Simulation summary

## tetragonal Al₄Ir₃MgLa₂ [P4̄m2]
r²SCAN results
remark: elastically unstable
second-order elastic constant C11: 110 GPa
second-order elastic constant C12: 118 GPa
second-order elastic constant C13: 102 GPa
second-order elastic constant C33: 145 GPa
second-order elastic constant C44: 44.1 GPa
second-order elastic constant C66: 17.9 GPa

## rhombohedral Ni₂ZnSbO₆ [R3]
r²SCAN+U results
second-order elastic constant C11: 308 GPa
second-order elastic constant C12: 148 GPa
second-order elastic constant C13: 117 GPa
second-order elastic constant C33: 257 GPa
second-order elastic constant C44: 54.1 GPa
second-order elastic constant C14: 13.4 GPa

## Zr3Mn2Al [P4/mmm]
r²SCAN results
second-order elastic constant C11: 145 GPa
second-order elastic constant C12: 61.3 GPa
second-order elastic constant C13: 69.5 GPa
second-order elastic constant C33: 137 GPa
second-order elastic constant C44: 78.7 GPa
second-order elastic constant C66: 50.6 GPa

## monoclinic V₂CuTe₄ [Pm]
r²SCAN results
second-order elastic constant C46: 0.4 GPa

## triclinic MoSn₂F₈ [P1̄]
r²SCAN+U+rVV10 results
second-order elastic constant C45: -4.8 GPa
second-order elastic constant C46: 5.5 GPa
second-order elastic constant C56: 1.3 GPa

## CdTi₂C MAX phase
r²SCAN results
second-order elastic constant C11: 278 GPa
second-order elastic constant C12: 77.0 GPa
second-order elastic constant C13: 48.9 GPa
second-order elastic constant C33: 224 GPa
second-order elastic constant C44: 41.4 GPa

## cubic PtCa₆Sr₂ [Fm3̄m]
r²SCAN results
second-order elastic constant C11: 24.6 GPa
second-order elastic constant C12: 14.2 GPa
second-order elastic constant C44: 14.3 GPa

## monoclinic RuGaCa₂O₆ [P2₁/c]
r²SCAN results
second-order elastic constant C46: -4.9 GPa

## monoclinic V₅CaO₇ [P2₁/c]
r²SCAN+U results
second-order elastic constant C11: 259 GPa
second-order elastic constant C12: 149 GPa
second-order elastic constant C13: 127 GPa
second-order elastic constant C22: 243 GPa
second-order elastic constant C23: 122 GPa
second-order elastic constant C33: 322 GPa

## orthorhombic SnLaGe [Cmcm]
r²SCAN results
second-order elastic constant C44: 26.6 GPa
second-order elastic constant C55: 54.8 GPa
second-order elastic constant C66: 48.2 GPa

## monoclinic SnAsSe₄ [C2/m]
r²SCAN+rVV10 results
second-order elastic constant C46: -10.5 GPa

## orthorhombic Ti₃CTe [Cmcm]
r²SCAN results
second-order elastic constant C44: 53.6 GPa
second-order elastic constant C55: 89.1 GPa
second-order elastic constant C66: 103 GPa

## orthorhombic ordered In₀.₅Ga₀.₅ [Pmmn]
r²SCAN results
remark: elastically unstable
second-order elastic constant C44: 15.9 GPa
second-order elastic constant C55: -5.8 GPa
second-order elastic constant C66: 1.0 GPa

## NaLa(CO3)2 [Pmc21]
r²SCAN results
second-order elastic constant C44: 37.2 GPa
second-order elastic constant C55: 29.9 GPa
second-order elastic constant C66: 23.1 GPa

## triclinic C₁₄H₁₁LiO₄ [P1̄]
r²SCAN+rVV10 results
second-order elastic constant C45: 0.3 GPa
second-order elastic constant C46: 1.1 GPa
second-order elastic constant C56: -0.9 GPa

## monoclinic GaInTe₃ [Cc]
r²SCAN+rVV10 results
second-order elastic constant C11: 53.4 GPa
second-order elastic constant C12: 16.7 GPa
second-order elastic constant C13: 16.2 GPa
second-order elastic constant C22: 48.5 GPa
second-order elastic constant C23: 9.7 GPa
second-order elastic constant C33: 65.8 GPa

## monoclinic Ti₂K₂O₅ [C2/m]
r²SCAN results
second-order elastic constant C44: 30.0 GPa
second-order elastic constant C55: 36.2 GPa
second-order elastic constant C66: 51.1 GPa
second-order elastic constant C15: -0.9 GPa
second-order elastic constant C25: 9.4 GPa
second-order elastic constant C35: -2.2 GPa

## tetragonal Mo₄LaNa₅O₁₆ [I4₁/a]
r²SCAN results
second-order elastic constant C11: 82.0 GPa
second-order elastic constant C12: 32.6 GPa
second-order elastic constant C13: 38.2 GPa
second-order elastic constant C33: 80.4 GPa
second-order elastic constant C44: 21.5 GPa
second-order elastic constant C66: 18.5 GPa

## Mg(HSO4)2 [P21/c]
r²SCAN results
second-order elastic constant C46: 1.1 GPa

## monoclinic Sn₂GaAu₄Sb [P2/m]
r²SCAN results
remark: elastically unstable
second-order elastic constant C11: 101 GPa
second-order elastic constant C12: 63.2 GPa
second-order elastic constant C13: 82.8 GPa
second-order elastic constant C22: 121 GPa
second-order elastic constant C23: 85.2 GPa
second-order elastic constant C33: 82.9 GPa

## monoclinic HfCaSi₂O₇ [C2]
r²SCAN results
second-order elastic constant C46: 23.7 GPa

## rhombohedral Ir₃FeBa₂O₁₂ [R3̄m]
r²SCAN results
second-order elastic constant C11: 208 GPa
second-order elastic constant C12: 61.5 GPa
second-order elastic constant C13: 78.7 GPa
second-order elastic constant C33: 279 GPa
second-order elastic constant C44: 67.7 GPa
second-order elastic constant C14: -1.4 GPa

## monoclinic Ni₂HoB₂ [C2/c]
r²SCAN results
second-order elastic constant C44: 86.5 GPa
second-order elastic constant C55: 90.8 GPa
second-order elastic constant C66: 71.4 GPa
second-order elastic constant C15: 4.0 GPa
second-order elastic constant C25: -18.5 GPa
second-order elastic constant C35: 3.8 GPa

## monoclinic CaBiBF₁₀ [P2₁/c]
r²SCAN results
second-order elastic constant C44: 26.7 GPa
second-order elastic constant C55: 9.6 GPa
second-order elastic constant C66: 16.3 GPa
second-order elastic constant C15: 4.1 GPa
second-order elastic constant C25: -0.7 GPa
second-order elastic constant C35: 6.7 GPa

## triclinic C₁₀H₁₅Cl [P1̄]
r²SCAN+rVV10 results
second-order elastic constant C45: -0.3 GPa
second-order elastic constant C46: 1.1 GPa
second-order elastic constant C56: -1.4 GPa

## orthorhombic LiGe₃P₃ [Pmc2₁]
r²SCAN results
second-order elastic constant C44: 21.2 GPa
second-order elastic constant C55: 43.8 GPa
second-order elastic constant C66: 13.2 GPa

## Tutton salt Rb₂Mn(SO₄)₂·6H₂O
r²SCAN+U results
second-order elastic constant C44: 9.4 GPa
second-order elastic constant C55: 13.3 GPa
second-order elastic constant C66: 6.6 GPa
second-order elastic constant C15: -6.0 GPa
second-order elastic constant C25: 0.8 GPa
second-order elastic constant C35: -3.6 GPa

## monoclinic NiSc₂Si [P2₁/m]
r²SCAN results
second-order elastic constant C44: 75.2 GPa
second-order elastic constant C55: 45.0 GPa
second-order elastic constant C66: 86.7 GPa
second-order elastic constant C15: 8.4 GPa
second-order elastic constant C25: -0.4 GPa
second-order elastic constant C35: -5.7 GPa

## orthorhombic Pt₂Mg₄LaBa [Amm2]
r²SCAN results
second-order elastic constant C44: 25.8 GPa
second-order elastic constant C55: 26.1 GPa
second-order elastic constant C66: 42.5 GPa

## CaAgNiF6 [C2/c]
r²SCAN+U results
second-order elastic constant C46: -2.6 GPa

## CaBiO3 [C2/c]
r²SCAN results
second-order elastic constant C44: 36.8 GPa
second-order elastic constant C55: 64.0 GPa
second-order elastic constant C66: 58.0 GPa
second-order elastic constant C15: 2.6 GPa
second-order elastic constant C25: 9.3 GPa
second-order elastic constant C35: -10.1 GPa

## cubic AuFe₃N [Pm3̄m]
r²SCAN results
second-order elastic constant C11: 344 GPa
second-order elastic constant C12: 128 GPa
second-order elastic constant C44: 76.9 GPa